Q: What does r²SCAN+SOC give for CaAgZnSi2 (space group F222) (F222 order)?
A: The formation enthalpy is -0.3 eV atom⁻¹.